gaseous IrI2, name: iridium diiodide by ωB97M-V//ωB97X-D3(BJ) (remark: not checked against measurements; probably a little low, as the bonds to iodine come out too short) → vertical electron affinity 3.24 eV, VDE of the anion 3.41 eV
amorphous HfO2 with 6.7 OH per nm², F atom (in ClF, which has no bond to the surface; bonded to Cl; accepting an H bond from O) of reacted ClF3 (split into ClF (with no bond to the surface) and 2 × F (on Hf)), coverage 0.84 per nm² by r2SCAN ΔSCF on r2SCAN+rVV10 geometries (remark: not checked against measurements; one small patch, and a learned potential made the glass; other products may be lower; less sure, as electrons probably drifted into a level that the hole pulls down) → F 1s BE shift (ref. average of the inequivalent Cl-bonded F atoms in ClF3 gas) -3.55 eV, final-state (screening) part of the F 1s shift (relative to F bonded to Cl in gaseous ClF3, the mean over its unlike such atoms) -1.73 eV
amorphous SiCN:H with a hydrogen content of 21 at.% (simulation cell Si46N32C26H28), reaction Si-H + HF → Si-F + H2 of one molecule with one Si-H bond, at one 1.49 Å bond picked as typical, with the attacked Si bonded to H at 1.49, N at 1.81, C at 1.94 and C at 2.13 Å, and the leaving H to 1 Si, before the molecule comes by r2SCAN+rVV10 (remark: the glass is a bond-switching model) → q_Bader(attacked Si) 2.63 e, AIM charge on the departing hydrogen atom -0.67 e
InGaZnO4 (amorphous, low density, 5.53 g/cm³), O atom (bonded to 2 Ga and 1 Zn at 1.84 to 1.89 Å), quenched, defect-free, sample ID 7 by DFT-r2SCAN (remark: such values missed their lab check; a learned potential made the glass) → NQCC C_Q for ¹⁷O 5.30 MHz, electric field gradient asymmetry parameter 0.14
Ti(CH3CH(CH3)OH)(CH3CH(CH3)O)N adsorbed on N/Ti-terminated TiN(100) by r2SCAN+rVV10//rev-vdW-DF2 (remark: the same calculation in rev-vdW-DF2 missed its lab check) → E_form (ref. Ti(s), CH4(g), H2O(g), NH3(g), H2(g)) 1.38 eV
NiSi2(335) slab, CaF2 type, unreconstructed, vicinal of (111), intact Si-Ni-Si terrace layer, 2nd lowest-energy edge (PBEsol, midpoint μ), min. CN = 5 at Si, ΔN_Si = +1 per period vs. bulk + terraces by r2SCAN+rVV10 on rescaled PBEsol geometries (remark: not checked against measurements) → surface energy γ (chemical potentials midway between the pure elements' limits) 1.7 J m-2
oxygen interstitial defect in amorphous In-Ga-Zn oxide of metal composition In:Ga:Zn = 2:1:2, charge 0, as a peroxide ion, with O bonded to Ga at 1.98 Å, In at 2.24 Å, and O bonded to Zn at 1.95 Å, Zn at 1.99 Å by DFT-r2SCAN (remark: a learned potential made the glass) → oxygen–oxygen bond length 1.487 angstrom, maximum harmonic wavenumber ν̃_max of the defect atoms, host held fixed 872 1/cm, mean QTAIM charge of those O atoms -0.72 e
4-layer MoS2 nanosheet with AbA–BcB–AbA–BcB interlayer registry, sites labeled bottom to top, uppercase for anions, carriers induced equally by top and bottom gates, Fermi-Dirac occupations at 300 K, frozen geometry, potential in the vacuum above minus that below, each extrapolated to midway between the highest and lowest atoms by r2SCAN+rVV10 (remark: this method missed its lab check) → electrostatic potential jump at a sheet hole density of 3×10¹³ cm⁻² -48.9 mV, electrostatic potential jump at a sheet hole density of 1×10¹³ cm⁻² -58.5 mV, electrostatic potential jump at a sheet hole density of 0.3×10¹³ cm⁻² -56.7 mV, built-in potential step without free carriers -54.4 mV, potential step ΔV at 0.3×10¹³ cm⁻² electron doping -41.7 mV, potential step ΔV at 1×10¹³ cm⁻² electron doping -24.9 mV
amorphous WO3 with 4.1 OH per nm² (a model of tungsten's native oxide), reaction [C4H12NSi]H* + MoO2Cl2 → [C4H12NSi]MoO2Cl* + HCl at a full inhibitor layer of bis(dimethylamino)dimethylsilane (bound by SiMe2(NMe2)2 + 2 H* → SiC4H13N* + C2H7N; 2.0 per nm²), 1.46 nm² cell, gas at 10 Pa by transition-state theory on r2SCAN+rVV10 (remark: not checked against measurements; a product has no bond to the surface, and might desorb; one patch of a glass that a learned potential made; other bonds change too; the reference layer relaxed to a lower form; with estimated vibrations) → Arrhenius activation energy for desorption of the gaseous product at 400 °C 0.37 eV, log10 of the prefactor of desorption of the gaseous product in s⁻¹ at 400 °C 15.5, base-10 logarithm of the product desorption rate constant in s⁻¹ at 400 °C 12.7
layered hexagonal (held flat) AlN with Sc on 25% of the cation sites, clamped to the wurtzite phase's (0001) plane at -3% biaxial strain, one quasi-random Al36Sc12N48 cell by r2SCAN+rVV10 (remark: not checked against measurements) → unit-cell parameter a 3.124 angstrom, lattice parameter c 4.640 angstrom
half-Heusler HfRuSb, crystal structure from r2SCAN by LAK → ρλ at constant λ 10.6 ×10⁻¹⁶ Ω m²
thermal ALD of IrSi on Si-terminated IrSi(011) (axes b < a < c) from Ir(acac)(CO)2, then SiHCl3, then H2, doses: 10 Pa for 2 s then 100 Pa for 10 s then 100 Pa for 10 s, with 5 s purges, acac: acetylacetonate by a mean-field microkinetic model on r2SCAN+rVV10//rev-vdW-DF2 (worse than guessing on published processes) (remark: this model missed its lab check; growth from the precursor alone may be false; the precursor already loosens a ligand as it lands; the model has no sink for the precursor's carbon, so any that stays limits growth; saturation is unsure, as dense layers rebuild the surface; no growth of IrSi, with solid SiO2 favoured; that may be false, as this functional puts deposition too far uphill) → net GPC (Ir, 100 °C) 0.00 atoms/nm², net GPC (Si, 100 °C) 0.00 atoms/nm²
a-InGaZnO (In:Ga:Zn = 3:1:2), O atom (bonded to 2 Ga and 2 Zn; 3.48 Å from the defect) at interstitial H (charge -1; as a hydroxyl; nearest metals Zn at 2.5 Å, Ga at 2.9 Å, In at 2.9 Å, Ga at 2.9 Å and In at 3.0 Å) by LAK on r2SCAN geometries (remark: such values missed their lab check; a learned potential made the glass; it may ionize in a larger cell; metals trap two of the electrons, and in HSE06 such forms are almost never as stable as charge +1; the sign means little, as η is near 1) → NQCC C_Q for ¹⁷O -2.69 MHz
atomic F adsorbed on graphite(0001), areal density of adsorbates: 0.77 nm⁻² by RPBE-D3//r2SCAN+rVV10 (remark: not checked against measurements) → adsorption energy, defined as E(adsorbate/surface) − E(surface) − E(free adsorbate) -1.53 eV, adsorption energy using one-half the total energy of free F2 as the zero -0.55 eV
HF on an amorphous Si2N2O substrate functionalized with NH2 (1.7/nm²), OH (3.4/nm²) and NH (3.4/nm²), molecular adsorption, coverage 0.85 nm⁻² by HSE06-D3//r2SCAN+rVV10 (remark: not checked against measurements; one small patch, and a learned potential made the glass; the surface is metastable, as it has a lower form) → adsorption energy, defined as E(adsorbate/surface) − E(surface) − E(free adsorbate) -0.84 eV
N adlayer on γ-TiAl (110), Al termination, periodic surface cell of 1.37 square nanometres by RPBE//rev-vdW-DF2 (remark: not checked against measurements; the surface itself rearranges; lies above a mixture of thinner and denser layers in rev-vdW-DF2; may be far too high, as forms that rebuild the surface were set aside) → average formation energy per adsorbate at a coverage of 11.0 nm⁻², relative to gas-phase N2 -1.12 eV, average formation energy per adsorbate at a coverage of 11.7 nm⁻², relative to gas-phase N2 -1.15 eV, average formation energy per adsorbate at a coverage of 13.9 nm⁻², relative to gas-phase N2 -1.15 eV
monoclinic Ga2O3, silver substituting for gallium (Ag_Ga), 6-fold O-coordinated Ga site, mean distance 2.00 Å, total magnetic moment 1 μB for q = -1 and 0 μB for q = -2 by DFT-HSE06 → configuration coordinate displacement ΔQ for the -1/-2 transition 3.89 amu^½ Å, ΔR_max between charge states -1 and -2 0.31 angstrom
the gas-phase ion-pair formation e⁻ + RhMe(CO)2 → RhMe(CO)⁻ + CO⁺ + e⁻ by CCSD(T)//ωB97X-D3(BJ) (remark: not checked against measurements) → minimum energy thermochemically required for the reaction at 0 K 13.99 eV
gas-phase reaction Si(OMe)3(OCH2CF3) → Si(OMe)3 + OCH2CF3 by a collision-limit estimate on r2SCAN-D4//PBE0-D3(BJ) (remark: not checked against measurements) → log10 k_∞ (s⁻¹), upper bound, 200 °C -33.9, log10 k_∞ (s⁻¹), upper bound, 300 °C -24.4, log10 k_∞ (s⁻¹), upper bound, 400 °C -17.7
B- and P-doped silica glass with B:P:Si = 3:2:14 (simulated as Si28B6P4O75), one HCl molecule, at rest in the lowest-energy site of one cell, centered 2.84 Å from the nearest atom of the pristine glass, shortest contact H–O 1.65 Å by r2SCAN+rVV10 (remark: the glass is a bond-switching model; for the intact gas, which may also react with the glass) → maximum guest harmonic frequency in the frozen-host approximation 2300 1/cm, 2nd largest harmonic wavenumber of the guest species with the host immobilized 690 1/cm, ω_harm of the guest (3rd highest mode, fixed host) 580 1/cm, ω_harm of the guest (4th highest mode, fixed host) 150 1/cm, ω_harm of the guest (5th highest mode, fixed host) 80 1/cm, ω_harm of the guest (6th highest mode, fixed host) 40 1/cm
CNC(CH2)NC* → CH2CNC* + CN* on Ru(0001) by optB88-vdW//rev-vdW-DF2 (remark: the same calculation in rev-vdW-DF2 missed its lab check) → forward activation barrier from the adsorbed reactant 1.07 eV
magnesium- and zirconium-codoped wurtzite Al0.75Sc0.25N, with 4.17% and 4.17% of cation sites occupied, respectively, fully relaxed, single Al32Sc12Zr2Mg2N48 SQS by DFT-r2SCAN (remark: the same calculation in r2SCAN+rVV10 missed its lab check) → ε_xx^∞ (x ⊥ c) 4.94, optical dielectric constant along the c-axis 5.17
gaseous Ta(SiMe3)Cl4, name: tetrachloro(trimethylsilyl)tantalum by ωB97M-V without VV10//ωB97X-D3(BJ) (remark: not checked against measurements) → static isotropic electronic polarizability α_iso 24.9 Å^3
amorphous SiO2 with 4.1 OH per nm², tetrakis(tert-butoxo)hafnium adsorbed on a full inhibitor layer of butylphosphonic acid (bound by BuPO3H2 + OH* → PC4H10O3* + H2O; 3.4 per nm²), 1.45 nm² cell by HSE06-D3(BJ)//r2SCAN+rVV10 (remark: not checked against measurements; crowded by its periodic images; one patch of a glass that a learned potential made; the slab has a lower form) → molecular ΔE_ads (negative for binding) -1.10 eV